DFT results

formula	case	method	remark	result
w-GaN:Sc with Sc at 33.3% of cation sites	(0001) epitaxial film, -2% biaxial strain, alloy modeled by one Ga32Sc16N48 SQS	r²SCAN+rVV10	-	average Born effective charge of Ga perpendicular to the c axis 2.68 e; Z*_33(Ga), mean, with axis 3 along c 2.80 e; average Born effective charge of Sc perpendicular to the c axis 3.07 e; Z*_33(Sc), mean, with axis 3 along c 3.21 e; average Born effective charge of N perpendicular to the c axis -2.81 e; Z*_33(N), mean, with axis 3 along c -2.94 e
amorphous SiO2 with a surface OH concentration of 4.1 × 10¹⁴ cm⁻²	etch step (*O)2SiF2 + H2O(g) → (*O)SiF2(OH) + *OH (H2O breaking the Si-O back bond; once the site has reacted with 1 HF), bonded neighbors of one Si in the initial state: F (1.57 Å), F (1.58 Å), O (1.59 Å), O (1.61 Å), lateral cell area 1.45 nm²	transition-state theory on r²SCAN+rVV10	this method missed its lab check on barriers; one patch of a glass that a learned potential made; one site of one small amorphous model; the surface is metastable, as it has a lower form	lg(r/s⁻¹) per free surface site at 250 °C, starting from the gas at a pressure of 1 Torr -2.8; lg(r/s⁻¹) per free surface site at 600 °C, starting from the gas at a pressure of 1 Torr -0.9; log10 of the first-order rate constant in s⁻¹ for reaction of the adsorbed reactant at 25 °C -6.7; log10 of the first-order rate constant in s⁻¹ for reaction of the adsorbed reactant at 250 °C 1.3; log10 of the first-order rate constant in s⁻¹ for reaction of the adsorbed reactant at 600 °C 5.6
gaseous [MnI2]2	-	PBE0-D3(BJ)	a ground state's spin is unsure	shortest Mn–I bond distance between the central atom and a ligand 2.528 Å; longest center-to-ligand Mn-I distance 2.698 Å; IAO partial charge of the central Mn atom 1.11 e; q_Bader(Mn), central atom 1.13 e; interatomic distance between the two central atoms 3.345 Å
Mo (110), bare	triethylaluminium adsorbed on a full inhibitor layer of (dimethylamino)trimethylsilane (bound by SiMe3(NMe2) → SiC5H14N* + ½ H2; 2.0 per nm²), 10 Pa gas pressure, 1.54 nm² cell	transition-state theory on rev-vdW-DF2//r²SCAN+rVV10	not checked against measurements; the inhibitors move aside, over an unknown barrier; with estimated vibrations	log10 θ_eq of the intact molecule at 250 °C, neglecting reactions -4.1
amorphous oxide with a metal composition of In:Ga:Zn = 1:1:4	O atom (bonded to 2 Ga and 1 Zn; 3.30 Å from the defect) at an O vacancy holding one H (charge +1; as H on metal; the missing O was bonded to 1 In, 1 Ga and 2 Zn; nearest metals Ga at 1.9 Å, Zn at 2.0 Å, In at 2.5 Å, Zn at 2.6 Å and Zn at 3.3 Å)	HSE06 on r²SCAN geometries	such values missed their lab check; a learned potential made the glass	¹⁷O C_Q 4.44 MHz
SiHCH3* → CH3* + SiH* on Si-terminated CoSi2(111)	-	rev-vdW-DF2	this method missed its lab check	activation barrier relative to the adsorbed reactant 1.34 eV
MoO2Cl2 adsorbed on bare GaAs(110)	coverage 0.74 per nm², intact	r²SCAN+rVV10	-	net QTAIM charge of the adsorbate -0.52 e; vacuum level shift upon adsorption 0.39 eV
clean Si(001)-2×1, strained by −3.0% in its plane	reaction AsH3(g) → AsH2* + H* (dissociative adsorption) at the two atoms of one dimer (bare Si and bare Si), 2.22 nm² cell	r²SCAN+rVV10	-	bond distance of the new As-Si bond in the product state 2.38 Å; bond distance of the new H-Si bond in the product state 1.49 Å
electron-induced heterolytic cleavage CF2BrCF2Br → CF2BrCFBr⁺ + F⁻ in the gas phase	parent molecule: 1,2-dibromotetrafluoroethane	CCSD(T)//ωB97X-D3(BJ)	not checked against measurements	thermodynamic energy threshold E_thr at 0 K 10.04 eV
SrZrO3 in its perovskite form	(110) thin film at a biaxial misfit strain of -2%, Pnma symmetry, a ≤ b in pseudocubic notation	LDA	the same calculation in r2SCAN+rVV10 missed its lab check; r2SCAN+rVV10 missed a lab check of how strain shifts anatase's soft mode	soft-mode frequency (E ∥ a) 166 1/cm; frequency of the soft mode polarized along b 166 1/cm; ω_soft (E ∥ c) 149 1/cm; soft-mode dielectric strength normalised to the sum over all polar phonons (E ∥ a) 0.11; soft-mode fraction of the ionic dielectric constant along b 0.11; soft-mode fraction of the ionic dielectric tensor component ε_ion,cc 0.25
thermal ALD of NiSi on Ni/Si-terminated NiSi(111) using Ni(acac)2 followed by Si3H8	doses: 10 Pa for 2 s then 100 Pa for 10 s, with 5 s purges, acac: acetylacetonate	a mean-field microkinetic model on optB88-vdW//rev-vdW-DF2 (worse than guessing on published processes)	this model missed its lab check; growth from the precursor alone may be false; the model has no sink for the precursor's carbon, so any that stays limits growth; saturation is unsure, as dense layers rebuild the surface; no growth of NiSi, with solid C favoured; that may be false, as this functional puts deposition too far uphill; not yet steady	net Ni gain per ALD cycle at a substrate temperature of 300 °C 0.00 atoms/nm²; net Si gain per ALD cycle at a substrate temperature of 300 °C 0.00 atoms/nm²
a-HfO2 with an OH site density of 6.7 sites/nm²	(cyclopentadienyl)tris(dimethylamido)hafnium adsorbed on a full inhibitor layer of butylphosphonic acid (bound by BuPO3H2 + OH* → PC4H10O3* + H2O; 3.3 per nm²), 1.19 nm² periodic slab model	HSE06-D3(BJ)//r²SCAN+rVV10	not checked against measurements; one patch of a glass that a learned potential made	ΔE_ads for the molecularly adsorbed state (negative = stable) -0.90 eV